| formula | space group | system | theory | remark | compression modulus [GPa] |
|---|---|---|---|---|---|
| MnPtSn | F-43m, #216 | keeping the UPtSn lattice | DFT-PBEsol | - | 33 |
| Nb3TiGe2Sn2 | P3m1, #156 | - | DFT-r2SCAN | - | 126 |
| NiIr2Cu21 | P2/m | - | PET-OMat-S (machine-learned potential) | - | 157 |
| CdGaAsSe | R3m, #160 | keeping the CdGaSbSe lattice | DFT-r2SCAN | - | 32 |
| MgNi2O3 | Immm | - | MACE-MPA-0 (machine-learned potential) | - | 154 |
| HgGa2Te2Se2 | P1, #1 | - | DFT-PBEsol | - | 33 |
| Fe3Ir4 | I4/mmm | - | MACE-MPA-0 (machine-learned potential) | - | 219 |
| MgCdZnHgS4 | Pmm2 | - | PET-OMAD-S (machine-learned potential) | - | 62 |
| Mo5Al2C2N | R-3m, #166 | - | PET-OMat-S (machine-learned potential) | - | 214 |
| Cs2MnFeC6N6 | Fm-3m | - | SevenNet-0 (machine-learned potential) | - | 77 |
| Y3Ge7 | Cmmm, #65 | - | PET-OMat-S (machine-learned potential) | - | 71 |
| Al2GeTe | I-42d, #122 | at p = 4 GPa | PET-OMAD-S (machine-learned potential) | - | 70 |
| Ti2FePtCo2Al2 | P-4m2 | - | SevenNet-l3i5 (machine-learned potential) | - | 183 |
| Pd8Ag | I4/mmm, #139 | - | EAM (force field) | - | 183 |
| RuZn4Cd2 | I4/mmm, #139 | - | MACE-MPA-0 (machine-learned potential) | - | 92 |
| Fe6Cu3PdNi2 | P4/mmm, #123 | - | SevenNet-0 (machine-learned potential) | - | 183 |
| AgCo2AlTe4 | I-42m | - | MACE-MPA-0 (machine-learned potential) | not the ground state; doubtful: the cell is unstable against strain in DFT | 44 |
| ScPbIO6 | P312 | - | MACE-MPA-0 (machine-learned potential) | - | 83 |
| In4AlP3As2 | Imm2 | - | PET-OMAD-S (machine-learned potential) | - | 63 |
| HgMg2Te3 | Imm2 | - | SG4 | - | 38 |
| AgSi2Sb2As | Cc, #9 | - | PET-OMat-S (machine-learned potential) | - | 51 |
| CdAuF5 | P-1, #2 | keeping the CaAuF5 lattice | DFT-r2SCAN | - | 21 |
| NiAg7 | I4/mmm | - | DFT-r2SCAN | - | 113 |
| YGaCl6 | Fm-3m, #225 | - | DFT-r2SCAN | - | 45 |